Calculated properties

Pb2ZnO2Cl2 [C2/m] / rVV10 / max. Γ phonon freq. (computed cell) 576.5 cm^-1
rhombohedral NaAlHfPbO6 [R3, rhombohedral] / HISS+SOC / max. Γ phonon freq. (computed cell) 780.0 cm^-1 / mixing enthalpy with respect to R3 NaAlPb2O6 and R3 NaAlHf2O6 4.593 meV per atom
triclinic AgPbBr3 [P1, triclinic] / r²SCAN / max. Γ phonon freq. (computed cell) 151.5 cm^-1
TaAgAl [Imma] / EAM (force field) / max. Γ phonon freq. (computed cell) 417.2 cm^-1
Hf3VSi2 [Cmmm] / MACE-MPA-0 (machine-learned potential) / max. Γ phonon freq. (computed cell) 310.2 cm^-1
tetragonal Au2ZnGeS4 [I-4, tetragonal] / DFT-LDA / max. Γ phonon freq. (computed cell) 364.5 cm^-1
orthorhombic Li3RhO4 [Cmmm, orthorhombic], +1% biaxial strain in the (010) plane / GGA-PBEsol / max. Γ phonon freq. (computed cell) 662.1 cm^-1 / maximum local spin moment 0.829 Bohr magnetons / E(ε) − E(0) 0.913 meV per atom / mean in-plane stress (negative in compression) 1.648 GPa
tetragonal Cr2NiPtN [P4/mmm, tetragonal] / r²SCAN (remark: doubtful) / max. Γ phonon freq. (computed cell) 641.7 cm^-1 / maximum local spin moment 2.560 Bohr magnetons
MnCo [Pmmn], on the lattice of MnIr / r²SCAN (remark: doubtful) / max. Γ phonon freq. (computed cell) 252.8 cm^-1
tetragonal LaCoPtAs2 [I-4m2, tetragonal] / MACE-MPA-0 (machine-learned potential) / max. Γ phonon freq. (computed cell) 214.7 cm^-1
Ca2Cd2SiGe [Imma] / r²SCAN / max. Γ phonon freq. (computed cell) 245.3 cm^-1 / mixing enthalpy with respect to P4/nmm CaCdGe and P4/nmm CaCdSi 0.157 meV per atom
SnSi2O6 [C2] / GGA-PBEsol / max. Γ phonon freq. (computed cell) 1053 cm^-1 / mixing enthalpy with respect to P3221 SiO2 and P3221 SnO2 9.227 meV per atom